r2SCAN+D3(BJ) run on trigonal CuI [P3m1, trigonal], 2D sheet, 1 layer finished: IP = 4.92 eV; vs lab value: CuI (F-43m): ionisation energy 5.2 eV
r2SCAN run on LaYO3, (010) slab, about 8 Å thick (on the ordered crystal's own axes) finished: IP = 4.40 eV
PBE run on rhombohedral ordered Cd0.5Zn0.5O [R3m, rhombohedral], (11-20) surface plane, 5.1 Å film finished: IP = 5.69 eV
PW91 run on CuPt-ordered Ga0.5Al0.5As, (11-20) surface plane, 10.0 Å film finished: IP = 5.06 eV
LDA run on BN [Fmm2], sheet, 2 layers finished: IP = 6.00 eV
LDA run on SbOBr, 2D sheet finished: IP = 7.03 eV
r2SCAN+D3(BJ) run on hexagonal ordered In0.5Ga0.5Se [P63mc, hexagonal], 2D sheet, 3 layers (remark: doubtful) finished: IP = 6.00 eV
LAK run on 4H-Ge [P63/mmc, hexagonal], (0001) surface plane, 6.7 Å film, hydrogen-capped finished: IP = 4.81 eV